First-principles data

formula; space group; case; functional; remark; result
BaLaPd2P2; P-3m1; -1.2% biaxial strain in the (0001) plane; vdW-DF-cx; -; DOS within ~0.2 eV of EF 0.262 states/eV per atom
AgIn2Bi; R3m; -; LDA; -; "DOS within ~0.2 eV of EF 0.393 states/eV per atom; ⟨vF⟩ 9.335 10⁵ m/s"
ZnLaCa; I4mm; uniaxial [100] strain of +1.6%; vdW-DF-C09; -; "DOS within ~0.2 eV of EF 0.797 states/eV per atom; ⟨vF⟩ 3.057 10⁵ m/s; energy difference ΔE with respect to the unstrained lattice 1.345 meV/atom; longitudinal stress in uniaxial tension (+) or compression (−) 0.750 GPa"
δ2-molybdenum mononitride; -; strained +1.8% in shear between [11-20] and [1-100]; r2SCAN; -; "DOS within ~0.2 eV of EF 0.455 states/eV per atom; ⟨vF⟩ 7.136 10⁵ m/s; energy difference ΔE with respect to the unstrained lattice 1.774 meV/atom; shearing stress (τ) 3.271 GPa"
YWP3; Cmcm; -; PBEsol; -; DOS within ~0.2 eV of EF 0.291 states/eV per atom
DyNiSb; F-43m; -; PBEsol; -; "DOS within ~0.2 eV of EF 2.894 states/eV per atom; ⟨vF⟩ 0.388 10⁵ m/s; degree of spin polarisation around EF -96.21 %; maximum local spin moment 4.740 μ_B"
MoRu4Al3; P4/mmm; -; AM05; -; DOS within ~0.2 eV of EF 0.431 states/eV per atom
MnCrW2; Fm-3m; at the lattice parameters of Nb2CrMn; SCAN+rVV10; -; "DOS within ~0.2 eV of EF 0.804 states/eV per atom; ⟨vF⟩ 3.557 10⁵ m/s; degree of spin polarisation around EF 50.93 %; maximum local spin moment 2.353 μ_B"
MgPd5; P-62m; -; HSE06; -; DOS within ~0.2 eV of EF 0.757 states/eV per atom
CaCu5-type lanthanum pentanickel; -; -; r2SCAN+SOC; -; "DOS within ~0.2 eV of EF 0.702 states/eV per atom; maximum local spin moment 0.423 μ_B; highest atom-resolved orbital moment mL in absolute value 0.030 μ_B"
CdAu2GeSe4; Amm2; -; r2SCAN; -; DOS within ~0.2 eV of EF 0.386 states/eV per atom
NiCo5Fe2; I4/mmm; -; HSE06; -; "DOS within ~0.2 eV of EF 0.307 states/eV per atom; degree of spin polarisation around EF -30.71 %; maximum local spin moment 3.318 μ_B"
Ni2PtRu3; Cmmm; -; PBEsol; -; DOS within ~0.2 eV of EF 1.634 states/eV per atom
Zr3O; P6322; at 15 GPa; PBEsol; -; DOS within ~0.2 eV of EF 0.609 states/eV per atom
Hf2NbGa2; P4/mbm; on the lattice of Ta2NbGa2; LAK; -; DOS within ~0.2 eV of EF 0.680 states/eV per atom
Sc5Ag4Sn; P4/mmm; -; r2SCAN+SOC; doubtful: the average over energy may be far from the value at the Fermi level itself, and can even change the other way; DOS within ~0.2 eV of EF 0.786 states/eV per atom
SnSbO4; I-4m2; -; LDA; -; DOS within ~0.2 eV of EF 0.197 states/eV per atom
PtRhMo4; F-43m; -; r2SCAN; -; DOS within ~0.2 eV of EF 0.791 states/eV per atom
Heusler Co2FeGe; -; +2% (001) biaxial strain, out-of-plane dimension fixed; mBEEF; -; "DOS within ~0.2 eV of EF 0.161 states/eV per atom; ⟨vF⟩ 9.459 10⁵ m/s; degree of spin polarisation around EF 94.82 %; maximum local spin moment 3.098 μ_B; energy difference ΔE with respect to the unstrained lattice 11.56 meV/atom; average in-plane stress (tensile positive) 7.931 GPa"
BiSnAu; C2; -; TM; -; DOS within ~0.2 eV of EF 0.454 states/eV per atom
MoZr2Mg; P4/mmm; -; PBEsol+SOC; -; "DOS within ~0.2 eV of EF 0.976 states/eV per atom; ⟨vF⟩ 3.140 10⁵ m/s"
In4LiY5; P4/mmm; -; SCAN; -; DOS within ~0.2 eV of EF 0.678 states/eV per atom
rutile iridium(IV) oxide; -; strained +3.38% in shear between [100] and [001]; PBEsol; -; "DOS within ~0.2 eV of EF 0.471 states/eV per atom; energy difference ΔE with respect to the unstrained lattice 4.207 meV/atom; shearing stress (τ) 3.799 GPa"
Al4CuNiRh2; Amm2; -; r2SCAN; -; "DOS within ~0.2 eV of EF 0.366 states/eV per atom; G_Hill 82.13 GPa; Hill Young's modulus EH 214.3 GPa; Poisson's ratio from the Hill-averaged bulk and shear moduli 0.304; vL (polycrystal) 6.440 km s⁻¹; polycrystalline transverse sound velocity 3.414 km s⁻¹"
Cu3Au-type InPt3; -; -; MS2; -; "DOS within ~0.2 eV of EF 0.723 states/eV per atom; ⟨vF⟩ 4.033 10⁵ m/s"
CoV; Pm-3m; uniaxial [111] strain of +3%; r2SCAN+SOC; -; "DOS within ~0.2 eV of EF 0.537 states/eV per atom; maximum local spin moment 1.486 μ_B; highest atom-resolved orbital moment mL in absolute value 0.039 μ_B"
Cu3Pd2Ni2Co; P4mm; -; r2SCAN-L; -; "DOS within ~0.2 eV of EF 0.693 states/eV per atom; degree of spin polarisation around EF -49.42 %; maximum local spin moment 1.981 μ_B"
Be4RuGe; F-43m; -; r2SCAN; -; "DOS within ~0.2 eV of EF 0.145 states/eV per atom; G_Hill 73.70 GPa; Hill Young's modulus EH 193.5 GPa; C11 359.1 GPa; C12 78.28 GPa; C44 46.42 GPa"
AlNiPdHf; F-43m; at the lattice parameters of HfPdAuAl; LDA; -; "DOS within ~0.2 eV of EF 0.693 states/eV per atom; ⟨vF⟩ 4.174 10⁵ m/s; maximum local spin moment 0.000 μ_B"
Sc2FeZn4Ge2; I4/mmm; -; LDA; -; "DOS within ~0.2 eV of EF 0.530 states/eV per atom; degree of spin polarisation around EF -31.59 %; maximum local spin moment 1.977 μ_B"
Ru3Ti5; P4/mmm; +2.4% (100) biaxial strain, out-of-plane dimension fixed; optB88-vdW; -; DOS within ~0.2 eV of EF 0.769 states/eV per atom
Au4ScCa3; P4/mmm; -; r2SCAN-L; -; DOS within ~0.2 eV of EF 0.732 states/eV per atom